Formula, System, Functional, Result
sixth transition state in the aqueous cleavage of the Si-N bond of Si(NH2)2(OH)-NHSiH3 (a cluster model of silicon nitride) by HF2⁻ with NH4⁺, "3 further explicit waters, etchant at 1 mol/L, its parts already together, associative path; at this point: Si-N breaks", B3LYP-D4/C-PCM, internuclear distance of the scissile Si–N bond to the leaving group 2.541 angstrom; absolute value of the imaginary frequency 85 cm^-1
fourth transition state in the aqueous cleavage of the Si-N bond of Si(NH2)3-NHSi(OH)3 (a cluster model of silicon nitride) by acid hydrolysis with H3O⁺, "3 further explicit waters, etchant at 1 mol/L, associative path; at this point: 3 H transfers", B3LYP-D4/C-PCM, internuclear distance of the scissile Si–N bond to the leaving group 1.782 angstrom; absolute value of the imaginary frequency 464 cm^-1
transition state for NH3 + cyclo[OSiH2OSiH2OSiH2] → NH2SiH2OSiH2OSiH2OH in the gas phase, singlet path; second reactant: a molecular model of a siloxane ring of three Si; surface modeled: silica, ωB97X-D3(BJ), r(Si–N) for the bond being formed 1.86 angstrom; Mayer bond order of the incipient Si···N bond 0.82
the fourth intermediate in the aqueous cleavage of the Si-N bond of SiF3-NHSiH3 (a cluster model of silicon nitride) by water (helped by ethylenediamine), "3 further explicit waters, etchant at 1 mol/L, associative path; at this point: adduct", B3LYP-D4/C-PCM, internuclear distance of the scissile Si–N bond to the leaving group 2.045 angstrom; new-bond length d(Si–O) 1.589 angstrom; angle subtended at the central atom by the added group and the leaving group 92 deg
first activated complex formed as HF breaks the Si–N bond of SiF3–NH2 (a cluster mimicking silicon nitride) in aqueous medium, "3 further explicit waters, etchant at 1 mol/L, associative path; at this point: Si-F forms and 2 H transfers", B3LYP-D4/C-PCM, internuclear distance of the scissile Si–N bond to the leaving group 1.685 angstrom; absolute value of the imaginary frequency 115 cm^-1; bond-forming Si–F distance 2.363 angstrom; angle between the forming bond and the leaving-group bond 80 deg
gas-phase proton-transfer reaction SiCl4 + HN(CH3)2 → SiCl3N(CH3)2 + HCl, -, ωB97X-D3(BJ), length of the new silicon–nitrogen bond in the first reaction product 1.68 angstrom; Mayer bond order of the new Si-N bond in the first product 1.27; Si Hirshfeld charge (first product) 0.38 e; new H–Cl bond length in the second product 1.28 angstrom; Mayer bond order of the new H-Cl bond in the second product 0.99
first transition state in the aqueous cleavage of the Si-N bond of Si(NH2)2(OH)-N(SiH3)2 (a cluster model of silicon nitride) by F⁻, "3 further explicit waters, etchant at 1 mol/L, associative path; at this point: Si-F forms", B3LYP-D4/C-PCM, internuclear distance of the scissile Si–N bond to the leaving group 1.789 angstrom; absolute value of the imaginary frequency 132 cm^-1; bond-forming Si–F distance 2.215 angstrom; angle between the forming bond and the leaving-group bond 178 deg
first TS of Si-N bond scission by the OH⁻ ion in aqueous solution (Si(NH2)2F-NH2 cluster model of silicon nitride), "3 further explicit waters, etchant at 1 mol/L, associative path; at this point: Si-O forms and H transfer", B3LYP-D4/C-PCM, internuclear distance of the scissile Si–N bond to the leaving group 1.714 angstrom; absolute value of the imaginary frequency 80 cm^-1; bond-forming Si–O distance 2.635 angstrom; angle between the forming bond and the leaving-group bond 80 deg
"intermediate 2 of the aqueous SiF3-NHSiH3 + H2F3⁻ reaction (silicon nitride cluster model, Si–N cleavage)", "3 further explicit waters, etchant at 1 mol/L, associative path; at this point: adduct", B3LYP-D4/C-PCM, internuclear distance of the scissile Si–N bond to the leaving group 1.905 angstrom
"intermediate 2 of the aqueous Si(NHSiH3)2F-NHSiH3 + OH⁻ reaction (silicon nitride cluster model, Si–N cleavage)", "3 further explicit waters, etchant at 1 mol/L, associative path; at this point: adduct", B3LYP-D4/C-PCM, internuclear distance of the scissile Si–N bond to the leaving group 2.055 angstrom; new-bond length d(Si–O) 1.653 angstrom; angle subtended at the central atom by the added group and the leaving group 92 deg
first transition state in the aqueous cleavage of the Si-N bond of Si(NHSiH3)3-NH2 (a cluster model of silicon nitride) by HO2⁻ (keeping its O-O bond), "3 further explicit waters, etchant at 1 mol/L, associative path; at this point: Si-O forms", B3LYP-D4/C-PCM, internuclear distance of the scissile Si–N bond to the leaving group 1.753 angstrom; absolute value of the imaginary frequency 124 cm^-1; bond-forming Si–O distance 2.513 angstrom; angle between the forming bond and the leaving-group bond 78 deg
first intermediate in the aqueous cleavage of the Si-N bond of Si(NH2)F2-N(SiH3)2 (a cluster model of silicon nitride) by water, "3 further explicit waters, in pure water, associative path; at this point: adduct", B3LYP-D4/C-PCM, internuclear distance of the scissile Si–N bond to the leaving group 1.741 angstrom; new-bond length d(Si–O) 1.915 angstrom; angle subtended at the central atom by the added group and the leaving group 89 deg
fifth intermediate in the aqueous cleavage of the Si-N bond of Si(NHSiH3)2(NH2)-NH2 (a cluster model of silicon nitride) by water (helped by H3PO4), "3 further explicit waters, etchant at 1 mol/L, associative path; at this point: adduct", B3LYP-D4/C-PCM, internuclear distance of the scissile Si–N bond to the leaving group 1.964 angstrom; new-bond length d(Si–O) 1.661 angstrom; angle subtended at the central atom by the added group and the leaving group 91 deg
"intermediate 2 of the aqueous Si(NH2)3-NHSiF3 + HF2⁻ reaction (silicon nitride cluster model, Si–N cleavage)", "3 further explicit waters, etchant at 1 mol/L, associative path; at this point: adduct", B3LYP-D4/C-PCM, internuclear distance of the scissile Si–N bond to the leaving group 1.874 angstrom; new-bond length d(Si–F) 1.809 angstrom; angle subtended at the central atom by the added group and the leaving group 179 deg
fourth transition state in the aqueous cleavage of the Si-N bond of Si(NH2)3-NHCH3 (a cluster model of SiCN) by HF with H3O⁺, "3 further explicit waters, etchant at 1 mol/L, its parts already together, associative path; at this point: Si-F forms", B3LYP-D4/C-PCM, internuclear distance of the scissile Si–N bond to the leaving group 1.889 angstrom; absolute value of the imaginary frequency 162 cm^-1; bond-forming Si–F distance 2.429 angstrom; angle between the forming bond and the leaving-group bond 167 deg
eighth transition state in the aqueous cleavage of the Si-N bond of Si(NHSiH3)F2-NHSiH3 (a cluster model of silicon nitride) by water (helped by H3PO4), "3 further explicit waters, etchant at 1 mol/L, associative path; at this point: Si-N breaks", B3LYP-D4/C-PCM, internuclear distance of the scissile Si–N bond to the leaving group 2.494 angstrom; absolute value of the imaginary frequency 125 cm^-1
second transition state in the aqueous cleavage of the Si-N bond of Si(NH2)3-NHSiH3 (a cluster model of silicon nitride) by OH⁻ with N(CH3)4⁺, "3 further explicit waters, etchant at 1 mol/L, its parts already together, associative path; at this point: H transfer", B3LYP-D4/C-PCM, internuclear distance of the scissile Si–N bond to the leaving group 1.767 angstrom; absolute value of the imaginary frequency 984 cm^-1
transition state of the gas-phase ligand exchange Ti(N(CH3)2)4 + SiH2Cl2 → Ti(N(CH3)2)3Cl + SiH2ClN(CH3)2, on the S = 0 spin surface, ωB97X-D3(BJ), r(Si–N) for the bond being formed 1.86 angstrom; Mayer bond order of the incipient Si···N bond 0.75
the second intermediate in the aqueous cleavage of the Si-N bond of Si(SiH3)(NH2)2-NHSiH3 (a cluster model of silicon-rich nitride) by acid hydrolysis with H3O⁺, "3 further explicit waters, etchant at 1 mol/L, associative path; at this point: adduct", B3LYP-D4/C-PCM, internuclear distance of the scissile Si–N bond to the leaving group 1.780 angstrom; new-bond length d(Si–O) 1.759 angstrom; angle subtended at the central atom by the added group and the leaving group 89 deg
the second intermediate in the aqueous cleavage of the Si-N bond of Si(SiH3)(NH2)2-NHSiH3 (a cluster model of silicon-rich nitride) by water (helped by H3PO4), "3 further explicit waters, etchant at 1 mol/L, associative path; at this point: adduct", B3LYP-D4/C-PCM, internuclear distance of the scissile Si–N bond to the leaving group 1.728 angstrom; new-bond length d(Si–O) 1.658 angstrom; angle subtended at the central atom by the added group and the leaving group 121 deg
third intermediate in the aqueous cleavage of the Si-N bond of Si(NH2)2(OH)-NHSiH3 (a cluster model of silicon nitride) by H3PO4 with H3O⁺, "3 further explicit waters, etchant at 1 mol/L, its parts already together, associative path; at this point: adduct", B3LYP-D4/C-PCM, internuclear distance of the scissile Si–N bond to the leaving group 1.955 angstrom
transition state of the gas-phase reaction Si(CH3)3(N(CH3)2) + Si(NH2)4 → Si(CH3)3(NH2) + Si(NH2)3(N(CH3)2), "singlet path, step 2 of 2; second reactant: a molecular model of an amino group; surface modeled: silicon nitride", ωB97X-D3(BJ), Si–N distance for the longer bond formed in the reaction 1.97 angstrom; bond order from Mayer analysis of the longer Si–N bond formed on going from reactants to products 0.73
third intermediate in the aqueous cleavage of the Si-N bond of Si(NH2)3-NHSiF3 (a cluster model of silicon nitride) by HF, "3 further explicit waters, etchant at 1 mol/L, associative path; at this point: adduct", B3LYP-D4/C-PCM, internuclear distance of the scissile Si–N bond to the leaving group 1.835 angstrom
sixth transition state in the aqueous cleavage of the Si-N bond of SiF3-N(SiH3)2 (a cluster model of silicon nitride) by NH2O⁻, "3 further explicit waters, etchant at 1 mol/L, associative path; at this point: Si-N breaks", B3LYP-D4/C-PCM, internuclear distance of the scissile Si–N bond to the leaving group 2.439 angstrom; absolute value of the imaginary frequency 99 cm^-1
first intermediate of the wet-etch step in which aqueous HF breaks the Si-N bond of the silicon nitride cluster Si(NH2)2(OH)-NHSiH3, "3 further explicit waters, etchant at 1 mol/L, associative path; at this point: adduct", B3LYP-D4/C-PCM, internuclear distance of the scissile Si–N bond to the leaving group 1.735 angstrom
first intermediate in the aqueous cleavage of the Si-N bond of Si(NHSiH3)2(OH)-NHSiH3 (a cluster model of silicon nitride) by water (helped by F⁻), "3 further explicit waters, etchant at 1 mol/L, associative path; at this point: adduct", B3LYP-D4/C-PCM, internuclear distance of the scissile Si–N bond to the leaving group 1.781 angstrom
the second intermediate in the aqueous cleavage of the Si-N bond of Si(NH2)3-N(CH3)SiH3 (a cluster model of SiCN) by water, "3 further explicit waters, in pure water, associative path; at this point: adduct", B3LYP-D4/C-PCM, internuclear distance of the scissile Si–N bond to the leaving group 2.032 angstrom; new-bond length d(Si–O) 1.664 angstrom; angle subtended at the central atom by the added group and the leaving group 87 deg
the second intermediate in the aqueous cleavage of the Si-N bond of Si(NH2)3-NHSi(NH2)3 (a cluster model of silicon nitride) by HF, "3 further explicit waters, etchant at 1 mol/L, associative path; at this point: adduct", B3LYP-D4/C-PCM, internuclear distance of the scissile Si–N bond to the leaving group 1.868 angstrom; new-bond length d(Si–F) 1.716 angstrom; angle subtended at the central atom by the added group and the leaving group 89 deg
second intermediate in the aqueous cleavage of the Si-N bond of Si(OSiH3)(NH2)2-NHSiH3 (a cluster model of silicon oxynitride) by HF with H3O⁺, "3 further explicit waters, etchant at 1 mol/L, its parts already together, associative path; at this point: adduct", B3LYP-D4/C-PCM, internuclear distance of the scissile Si–N bond to the leaving group 1.706 angstrom; new-bond length d(Si–F) 1.729 angstrom; angle subtended at the central atom by the added group and the leaving group 91 deg
first intermediate in the aqueous cleavage of the Si-N bond of Si(NH2)F2-NH2 (a cluster model of silicon nitride) by F⁻, "3 further explicit waters, etchant at 1 mol/L, associative path; at this point: adduct", B3LYP-D4/C-PCM, internuclear distance of the scissile Si–N bond to the leaving group 1.734 angstrom; new-bond length d(Si–O) 1.897 angstrom; angle subtended at the central atom by the added group and the leaving group 88 deg
the second transition state in the aqueous cleavage of the Si-N bond of Si(NH2)3-NHSiH3 (a cluster model of silicon nitride) by water (helped by F⁻), "3 further explicit waters, etchant at 1 mol/L, associative path; at this point: H transfer", B3LYP-D4/C-PCM, internuclear distance of the scissile Si–N bond to the leaving group 1.901 angstrom; absolute value of the imaginary frequency 944 cm^-1
second transition state in the aqueous cleavage of the Si-N bond of Si(OH)2-NH in the ring Si(OH)2NH(SiH2NH)3 (a cluster model of silicon nitride) by HF, "3 further explicit waters, etchant at 1 mol/L, associative path; at this point: Si-N breaks", B3LYP-D4/C-PCM, internuclear distance of the scissile Si–N bond to the leaving group 2.412 angstrom; absolute value of the imaginary frequency 180 cm^-1